Calculated properties

[r2SCAN+rVV10] Si–C–H glass (25 at.% Si, 52 at.% C and 23 at.% H, ρ = 2.574 g/cm³) (remark: a learned potential made the glass; this method failed its lab check; its conductivities tend to be low): Allen-Feldman thermal conductivity (600 K) = 1.31 W/(m K)
[r2SCAN+rVV10] amorphous Si65La30B5 oxide (remark: a learned potential made the glass; this method failed its lab check; its conductivities tend to be low): Allen-Feldman thermal conductivity (600 K) = 0.748 W/(m K)
[r2SCAN+rVV10] amorphous Si57Ba33Al10 oxynitride with 16% N (remark: a learned potential made the glass; this method failed its lab check; its conductivities tend to be low): Allen-Feldman thermal conductivity (100 K) = 0.309 W/(m K), Allen-Feldman thermal conductivity (150 K) = 0.408 W/(m K), Allen-Feldman thermal conductivity (200 K) = 0.477 W/(m K), Allen-Feldman thermal conductivity (250 K) = 0.527 W/(m K), Allen-Feldman thermal conductivity (400 K) = 0.616 W/(m K), Allen-Feldman thermal conductivity (500 K) = 0.648 W/(m K)
[r2SCAN+rVV10] Ge0.5Te0.3Sb0.2 glass (remark: a learned potential made the glass; this method failed its lab check; its conductivities tend to be low): Allen-Feldman thermal conductivity (100 K) = 0.163 W/(m K), Allen-Feldman thermal conductivity (150 K) = 0.171 W/(m K), Allen-Feldman thermal conductivity (200 K) = 0.175 W/(m K), Allen-Feldman thermal conductivity (250 K) = 0.177 W/(m K), Allen-Feldman thermal conductivity (400 K) = 0.179 W/(m K), Allen-Feldman thermal conductivity (500 K) = 0.179 W/(m K)
[r2SCAN+rVV10] Al0.76B0.18Si0.06O1.53 glass (remark: a learned potential made the glass; this method failed its lab check; its conductivities tend to be low): Allen-Feldman thermal conductivity (600 K) = 1.62 W/(m K)
[r2SCAN+rVV10] In0.54Sn0.46O1.73 glass (remark: a learned potential made the glass; this method failed its lab check; its conductivities tend to be low): Allen-Feldman thermal conductivity (100 K) = 0.444 W/(m K), Allen-Feldman thermal conductivity (150 K) = 0.586 W/(m K), Allen-Feldman thermal conductivity (200 K) = 0.685 W/(m K), Allen-Feldman thermal conductivity (250 K) = 0.754 W/(m K), Allen-Feldman thermal conductivity (400 K) = 0.860 W/(m K), Allen-Feldman thermal conductivity (500 K) = 0.892 W/(m K)
[r2SCAN+rVV10] SiLaOxNy glass (Si:La = 63:37, O:N = 40:60) (remark: a learned potential made the glass; this method failed its lab check; its conductivities tend to be low): Allen-Feldman thermal conductivity (100 K) = 0.334 W/(m K), Allen-Feldman thermal conductivity (150 K) = 0.480 W/(m K), Allen-Feldman thermal conductivity (200 K) = 0.590 W/(m K), Allen-Feldman thermal conductivity (250 K) = 0.671 W/(m K), Allen-Feldman thermal conductivity (400 K) = 0.812 W/(m K), Allen-Feldman thermal conductivity (500 K) = 0.860 W/(m K)
[r2SCAN+rVV10] Hf0.54Zr0.46O2 glass (remark: a learned potential made the glass; this method failed its lab check; its conductivities tend to be low): Allen-Feldman thermal conductivity (600 K) = 1.03 W/(m K)
[r2SCAN+rVV10] Si0.56Al0.23Mg0.21O1.675 glass (remark: a learned potential made the glass; this method failed its lab check; its conductivities tend to be low): Allen-Feldman thermal conductivity (100 K) = 0.466 W/(m K), Allen-Feldman thermal conductivity (150 K) = 0.671 W/(m K), Allen-Feldman thermal conductivity (200 K) = 0.816 W/(m K), Allen-Feldman thermal conductivity (250 K) = 0.920 W/(m K), Allen-Feldman thermal conductivity (400 K) = 1.10 W/(m K), Allen-Feldman thermal conductivity (500 K) = 1.16 W/(m K)
[r2SCAN+rVV10] Ti0.67Si0.21Hf0.12O2 glass (remark: a learned potential made the glass; this method failed its lab check; its conductivities tend to be low): Allen-Feldman thermal conductivity (100 K) = 0.436 W/(m K), Allen-Feldman thermal conductivity (150 K) = 0.635 W/(m K), Allen-Feldman thermal conductivity (200 K) = 0.782 W/(m K), Allen-Feldman thermal conductivity (250 K) = 0.891 W/(m K), Allen-Feldman thermal conductivity (400 K) = 1.08 W/(m K), Allen-Feldman thermal conductivity (500 K) = 1.14 W/(m K)
[r2SCAN+rVV10] Nb0.27Te0.73O2.135 glass (remark: a learned potential made the glass; this method failed its lab check; its conductivities tend to be low): Allen-Feldman thermal conductivity (600 K) = 0.670 W/(m K)
[r2SCAN+rVV10] Ta0.5Ti0.29Al0.21O2.145 glass (remark: a learned potential made the glass; this method failed its lab check; its conductivities tend to be low): Allen-Feldman thermal conductivity (600 K) = 0.932 W/(m K)
[r2SCAN+rVV10] amorphous Si3N4 (remark: a learned potential made the glass; this method failed its lab check; its conductivities tend to be low): Allen-Feldman thermal conductivity (600 K) = 1.96 W/(m K)
[r2SCAN+rVV10] AlSiBaOxNy glass (Al:Si:Ba = 62:30:8, O:N = 66:34) (remark: a learned potential made the glass; this method failed its lab check; its conductivities tend to be low): Allen-Feldman thermal conductivity (100 K) = 0.439 W/(m K), Allen-Feldman thermal conductivity (150 K) = 0.683 W/(m K), Allen-Feldman thermal conductivity (200 K) = 0.867 W/(m K), Allen-Feldman thermal conductivity (250 K) = 1.00 W/(m K), Allen-Feldman thermal conductivity (400 K) = 1.23 W/(m K), Allen-Feldman thermal conductivity (500 K) = 1.31 W/(m K)
[r2SCAN+rVV10] HfLuOxNy glass (Hf:Lu = 60:40, O:N = 50:50) (remark: a learned potential made the glass; this method failed its lab check; its conductivities tend to be low): Allen-Feldman thermal conductivity (100 K) = 0.402 W/(m K), Allen-Feldman thermal conductivity (150 K) = 0.525 W/(m K), Allen-Feldman thermal conductivity (200 K) = 0.618 W/(m K), Allen-Feldman thermal conductivity (250 K) = 0.687 W/(m K), Allen-Feldman thermal conductivity (400 K) = 0.798 W/(m K), Allen-Feldman thermal conductivity (500 K) = 0.832 W/(m K)
[r2SCAN+rVV10] Al0.4Sn0.4In0.2O1.7 glass (remark: a learned potential made the glass; this method failed its lab check; its conductivities tend to be low): Allen-Feldman thermal conductivity (100 K) = 0.409 W/(m K), Allen-Feldman thermal conductivity (150 K) = 0.576 W/(m K), Allen-Feldman thermal conductivity (200 K) = 0.699 W/(m K), Allen-Feldman thermal conductivity (250 K) = 0.788 W/(m K), Allen-Feldman thermal conductivity (400 K) = 0.933 W/(m K), Allen-Feldman thermal conductivity (500 K) = 0.978 W/(m K)
[r2SCAN+rVV10] non-crystalline Si-Ti-O (cation ratio Si:Ti = 93:7) (remark: a learned potential made the glass; the cells have voids; this method failed its lab check; its conductivities tend to be low): Allen-Feldman thermal conductivity (100 K) = 0.467 W/(m K), Allen-Feldman thermal conductivity (150 K) = 0.644 W/(m K), Allen-Feldman thermal conductivity (200 K) = 0.767 W/(m K), Allen-Feldman thermal conductivity (250 K) = 0.855 W/(m K), Allen-Feldman thermal conductivity (400 K) = 1.01 W/(m K), Allen-Feldman thermal conductivity (500 K) = 1.07 W/(m K)
[r2SCAN+rVV10] In0.39Zn0.36Sn0.25O1.445 glass (remark: a learned potential made the glass; this method failed its lab check; its conductivities tend to be low): Allen-Feldman thermal conductivity (600 K) = 0.900 W/(m K)
[r2SCAN+rVV10] amorphous Si81Al19 oxynitride with 48% N (remark: a learned potential made the glass; this method failed its lab check; its conductivities tend to be low): Allen-Feldman thermal conductivity (600 K) = 1.52 W/(m K)
[r2SCAN+rVV10] amorphous Si90La10 oxide (remark: a learned potential made the glass; the cells have voids; this method failed its lab check; its conductivities tend to be low): Allen-Feldman thermal conductivity (600 K) = 1.03 W/(m K)
[r2SCAN+rVV10] amorphous As32Ge10S58 (remark: a learned potential made the glass; this method failed its lab check; its conductivities tend to be low): Allen-Feldman thermal conductivity (600 K) = 0.195 W/(m K)
[r2SCAN+rVV10] Si0.5Bi0.39Hf0.11O1.805 glass (remark: a learned potential made the glass; this method failed its lab check; its conductivities tend to be low): Allen-Feldman thermal conductivity (100 K) = 0.289 W/(m K), Allen-Feldman thermal conductivity (150 K) = 0.375 W/(m K), Allen-Feldman thermal conductivity (200 K) = 0.435 W/(m K), Allen-Feldman thermal conductivity (250 K) = 0.479 W/(m K), Allen-Feldman thermal conductivity (400 K) = 0.555 W/(m K), Allen-Feldman thermal conductivity (500 K) = 0.582 W/(m K)
[r2SCAN+rVV10] amorphous Hf54Ti24Zr22 oxide (remark: a learned potential made the glass; this method failed its lab check; its conductivities tend to be low): Allen-Feldman thermal conductivity (600 K) = 1.08 W/(m K)
[r2SCAN+rVV10] Al0.77Ti0.23O1.615 glass (remark: a learned potential made the glass; this method failed its lab check; its conductivities tend to be low): Allen-Feldman thermal conductivity (600 K) = 1.76 W/(m K)